- CuZn$_2$AlSe$_4$ (I$\bar{4}$2m, tetragonal): r2SCAN atomic volume 22.2 Å3/atom
- Sc5AsSe4 (Immm), (100) surface: r2SCAN (remark: on (100), next to Sc) DFT-r2SCAN reaction barrier for H$_2$ dissociation from the adsorbed molecular precursor 0.02 eV, r2SCAN transition-state energy for H$_2$ dissociation -0.26 eV, H$_2$ dissociated-state energy with the fragments next to each other (r2SCAN meta-GGA) -2.02 eV
- C40 niobium disilicide (P6$_2$22, hexagonal), (11$\bar{2}$1) surface: r2SCAN surface energy σ 2.04 J/m2
- K$_2$MgNiF$_6$ (P4/mmm, tetragonal): r2SCAN+U heat of formation -3.13 eV atom⁻¹
- Pd$_3$CuAl (Cmcm, orthorhombic), (010) surface: the study of adsorption in BEEF-vdW (on RPBE's structures) σ$_{BEEF}$-vdW(ΔE$_{ads}$(H)) 0.13 eV, σ$_{BEEF}$-vdW(ΔE$_{ads}$(S)) 0.24 eV, BEEF-vdW ensemble standard deviation of E$_{ads}$(H) − E$_{ads}$(S) 0.16 eV
- AgZnInSe$_3$ (C222$_1$, orthorhombic), V$_{\mathrm{Zn}}$ (q = 0), at the Zn-rich extreme: r2SCAN defect formation enthalpy ΔH$_f$ 2.90 eV
- Cu$_3$VSe$_2$S$_2$ (Cmm2, orthorhombic), (110) surface: r2SCAN ionization potential (IP) 4.52 eV
- Sr$_2$HfO$_4$ (P4$_2$/ncm, tetragonal): r2SCAN crystal density 6.51 g/cm³, E$_{compound}$ − E$_{competing}$ phases 11 meV atom⁻¹, cohesive energy of the solid 6.49 eV atom⁻¹
- Li3LaSb2 (P-3m1), start: r²SCAN: GW (G0W0@r2SCAN) calculated band-gap energy 0.40 eV
- TbPt₂Be₂ (P4/nmm): r2SCAN (remark: 4f moments left out) magnetic moment 0.00 Bohr magnetons per atom
- TiW$_3$ (Fm$\bar{3}$m, cubic), compare: mixture: LDA DFT-LDA atomic volume 15.17 Å3/atom, LDA formation energy -0.090 eV atom⁻¹
- Li$_2$Ga$_3$SbO$_8$ (R$\bar{3}$m, rhombohedral): r2SCAN shear elastic modulus 78 GPa, modulus of elasticity 196 GPa